First-principles data

gas-phase dissociative ionization e⁻ + Co(acac) → Co⁺ + acac + 2 e⁻, acac: acetylacetonato by B2GP-PLYP-D3(BJ)//ωB97X-D3(BJ) (remark: not checked against measurements; spin-contaminated; an electronic state is unsure) -> thermochemical threshold energy at 0 K 10.69 eV
BHF2 adsorbed on Mo(111) by detailed balance with unit sticking on r2SCAN+rVV10//rev-vdW-DF2 (remark: the same calculation in rev-vdW-DF2 missed its lab check on binding energies) -> log10 of the desorption rate constant in s⁻¹ (200 °C) 1.5, log10 of the desorption rate constant in s⁻¹ (300 °C) 4.1, log10 of the desorption rate constant in s⁻¹ (400 °C) 5.9
gas-phase reaction AsH2(OH) → AsH + H2O by transition-state theory on CCSD(T)//PBE0-D3(BJ) (remark: not checked against measurements; the products need a change of spin) -> log10 of the high-pressure rate constant in s⁻¹ (200 °C) -10.4, log10 of the high-pressure rate constant in s⁻¹ (300 °C) -6.2, log10 of the high-pressure rate constant in s⁻¹ (400 °C) -3.3
bare (111)-oriented platinum surface, C atom (in C9H9O3Ru; bonded to O and Ru) of the adsorbed product of the step Ru(dmbd)(CO)3 → C9H9O3Ru* + H* (Ru(dmbd)(CO)3 dissociates at a C-H bond of one of the diene's methyls; dmbd = 2,3-dimethylbutadiene), θ = 0.94 nm⁻² by RPBE ΔSCF on r2SCAN+rVV10 geometries (remark: its lab check passed, but had no case like this; the program warned about the relaxation's electronic state; the product may have lower forms) -> core-level C 1s binding energy (from the Fermi level, calibrated to one measured line) 286.19 eV
protolytic elimination of HF from WF6 + HCl to form WClF5 in the gas phase by ωB97X-D3(BJ) -> W-F distance (reacting bond in the first reactant) 1.84 Å, W-F Mayer bond order (reacting bond in the first reactant) 1.09, Hirshfeld charge on the W in the first reactant 0.99 e, H-Cl distance (reacting bond in the second reactant) 1.28 Å, H-Cl Mayer bond order (reacting bond in the second reactant) 0.99
AlAs (aluminum arsenide), Zn interstitial defect (Zn_{i}), N_defect = 1e20 cm^-3, charge state +2, free-carrier scattering omitted by HSE06 (partly with r2SCAN force constants) + T-matrix and Boltzmann transport (remark: the same calculation in r2SCAN missed its lab check on dopants that give free carriers; the defect's scattering is probably a little low) -> lattice thermal conductivity at 300 K (with only the defect's force-constant change, as if it had no mass) 53.5 W/(m K)
(111) surface of silicon with one H atop every top-layer Si atom, etch step (*Si)SiH2F + HCl(g) → *SiH + SiH2ClF(g) (HCl breaking the last Si-Si back bond), periodic surface cell, 1.15 nm² in area by HSE06-D3(BJ)//r2SCAN+rVV10 (remark: r2SCAN+rVV10 missed its lab check on barriers) -> activation barrier (from the adsorbed state) 1.34 eV, transition-state energy (relative to the separated reactants) 1.09 eV, reverse barrier (from the adsorbed products) 1.97 eV
InAs (indium arsenide), substitutional Zr impurity at the In site (Zr_{In}), N_defect = 1e20 cm^-3, charge state +1, free-carrier scattering omitted by r2SCAN + T-matrix and Boltzmann transport (remark: this method missed its lab check on dopants that give free carriers; the defect's scattering is probably a little low; the host's gap nearly or wholly closes in this functional) -> lattice thermal conductivity at 300 K (free paths limited by boundaries to 20 nm) 2.83 W/(m K), lattice thermal conductivity at 300 K (free paths limited by boundaries to 100 nm) 5.69 W/(m K), lattice thermal conductivity at 300 K (free paths limited by boundaries to 1000 nm) 10.5 W/(m K)
gaseous Nb(SH), name: (sulfanyl)niobium by ωB97M-V//ωB97X-D3(BJ) -> Nb 5s share of the orbital emptied by vertical ionization 59 %, Nb 4d share of the orbital emptied by vertical ionization 36 %, root-mean-square radius of the orbital emptied by vertical ionization 1.8 Å
gaseous Si(iBu)Cl3⁻, doublet, anion of: trichloro(isobutyl)silane by ωB97X-D3(BJ) -> lowest Hirshfeld spin population on one Cl atom 0.05, highest Hirshfeld spin population on one Cl atom 0.17
amorphous InGaZnO4, O atom (bonded to 2 In and 2 Zn; 3.12 Å from the defect) at an O vacancy holding two H (charge +2; as one H on metal and a hydroxyl; the missing O was bonded to 3 In and 1 Zn; nearest metals In at 2.0 Å, In at 2.3 Å, In at 2.4 Å, Zn at 2.4 Å and Zn at 3.0 Å) by HSE06 on r2SCAN geometries (remark: such values missed their lab check; a learned potential made the glass) -> quadrupole coupling C_Q of ¹⁷O 4.28 MHz
conversion of the adsorbates Al(CH3CH(CH2)CH3)2 and CuCl into the adsorbates Al(CH3CH(CH2)CH3)2Cl and Cu on θ-CuAl2(001) terminated by aluminum by r2SCAN+rVV10//rev-vdW-DF2 (remark: the same calculation in rev-vdW-DF2 missed its lab check; the saddle has no imaginary mode on a rigid slab; the surface itself rearranges) -> activation barrier from the separately adsorbed reactants 0.33 eV
otherwise clean Si(001)-2×1, with its top two layers of Ge, reaction H* + H* → H2(g) (recombinative desorption) at the two atoms of one dimer (Ge-H and Ge-H), slab model with a 2.36 nm² lateral cell by transition-state theory on rev-vdW-DF2//r2SCAN+rVV10 (remark: r2SCAN+rVV10 missed its lab check on barriers; a higher saddle may lie on the way; other bonds change too; the surface rearranged as it relaxed) -> log10 of the rate constant of crossing the barrier in s⁻¹ (400 °C) 1.3, log10 of the rate constant of crossing the barrier in s⁻¹ (600 °C) 4.1, log10 of the rate constant of crossing the barrier in s⁻¹ (800 °C) 5.9, log10 of the rate constant of crossing the barrier in s⁻¹ (1000 °C) 7.2
Al (No. 225), under uniaxial compression along [110], all other stress components relaxed by r2SCAN -> volume change (at 12% compressive strain) -5.1 %
β-Si3N4(0001) with 6.0 F and 6.0 NH per nm², recoil ejection of SiF from the surface, kick 25° from the outward normal at a random open azimuth to the group SiF as a whole, which has 3 Si-N bonds to the surface and whose Si lies 1.28 Å below the highest atom, 1.50 nm² cell at 0 K, one trajectory after a recoil of 21.89 eV by r2SCAN molecular dynamics -> magnetic moment within the SiF's atomic spheres (at 69.57 fs) 0.00 μB, magnetic moment within the SiF's atomic spheres (at 92.06 fs) 0.06 μB, magnetic moment within the SiF's atomic spheres (at 125.03 fs) 0.28 μB
NiCl2 (10-14), reaction Ni* + 2 Cl* + 2 SMe2(g) → Ni vacancy + NiCl2(SMe2)2(g) at a top Ni atom (originally bonded to 5 Cl), periodic surface cell, 1.44 nm² in area by ωB97M-V//r2SCAN+rVV10 (remark: not checked against measurements; another spin state is close in energy) -> overall reaction energy per atom removed 1.35 eV
monoclinic HfO2, substitutional Sc impurity at the Hf site (Sc_{Hf}), defects of charge -1, no scattering by free electrons or holes, mean over crystal directions by HSE06 (partly with r2SCAN force constants) + T-matrix and Boltzmann transport (remark: the same calculation in r2SCAN missed its lab check on dopants that give free carriers; the defect's scattering is probably a little low; the host's anharmonic force constants fit less well than usual) -> lattice thermal conductivity at 300 K (1e17 defects/cm³) 13.1 W/(m K), lattice thermal conductivity at 300 K (1e18 defects/cm³) 13.0 W/(m K), lattice thermal conductivity at 300 K (1e19 defects/cm³) 13.0 W/(m K), lattice thermal conductivity at 300 K (1e20 defects/cm³) 12.2 W/(m K), lattice thermal conductivity at 300 K (1e21 defects/cm³) 8.98 W/(m K)
gaseous MoCl5(NH2)⁻, doublet, anion of: amidopentachloromolybdenum by ωB97X-D3(BJ) -> largest Cl-Mo-N angle 180 degrees
amorphous In-Ga-Zn oxide (In:Ga:Zn = 2:1:3), Zn atom (bonded to 5 O; to 4 O without the defect; 3.16 Å from the defect) at an O vacancy holding one H (charge -1; as H on metal; the missing O was bonded to 2 In and 2 Zn; nearest metals Zn at 1.9 Å, In at 1.9 Å, Zn at 2.3 Å, In at 2.6 Å and Zn at 3.7 Å) by HSE06 on r2SCAN geometries (remark: such values missed their lab check; a learned potential made the glass; it may ionize in a larger cell; metals trap two of the electrons, and in HSE06 such forms are almost never as stable as charge +1) -> quadrupole coupling C_Q of ⁶⁷Zn -18.8 MHz
an O vacancy near the interface of amorphous ZrO2 on amorphous SiO2, 1.5 Å into the amorphous SiO2 from interface 1, total charge +1, reaction: H in the O vacancy → the vacancy + H on a nearby anion by HISS + transition-state theory with a kT/h prefactor (remark: one path at one site in one model; may include a change elsewhere in the stack; not checked against measurements) -> log10 of the zero-point-corrected forward rate per second (at 125 °C) -20.9, log10 of the zero-point-corrected forward rate per second (at 400 °C) -6.9, log10 of the zero-point-corrected reverse rate per second (at 125 °C) 8.3, log10 of the zero-point-corrected reverse rate per second (at 400 °C) 10.4
P63mc phase of GaN incorporating 2.7×10²¹ Ge atoms per cm³ in place of 6.25% of its Ga atoms, neutral dopants in a periodic supercell, undoped r2SCAN lattice parameters, without SOC by HSE06 on r2SCAN geometries (remark: not checked against measurements) -> dopant scattering potential for electrons (rms matrix element times cell volume, between states 0.61 Å⁻¹ apart and 1.21 eV from the band edge) 97 eV Å³
L12 VRh3, r2SCAN-relaxed structure by r2SCAN -> mean Fermi velocity 6.06 ×10⁵ m/s
aqueous [RuO(O2)(OH)2(H2O)], trigonal bipyramidal, triplet, ligand bound by 1 O; ligand, in any protonation state: peroxide by ωB97M-V/SMD//B3LYP-D4 with no outer waters (remark: a ligand is largely a radical, so the oxidation state is only formal) -> intrinsic atomic orbital charge on Ru 1.65 e, intrinsic atomic orbital charge on the O2 ligand -0.56 e, intrinsic atomic orbital charge on the water ligand 0.19 e, intrinsic atomic orbital charge on the oxo ligand -0.52 e, mean intrinsic atomic orbital charge per hydroxide ligand -0.38 e, intrinsic atomic orbital charge on the most positive H 0.448 e
(Lu, Ta) co-doped TiO2 in the α-PbO2 structure (1 Lu and 1 Ta on Ti sites per 8 f.u.), most stable configuration found, fully relaxed cell, C2 symmetry by r2SCAN+rVV10 (remark: not checked against measurements; functionals give different forms of the α-PbO2-type cell; the α-PbO2-type cell's phonons weren't tested) -> shortest lattice constant 4.636 Å, middle lattice constant 4.962 Å, longest lattice constant 5.549 Å, volume per formula unit 31.91 Å³, largest displacement from an ideal site 0.28 Å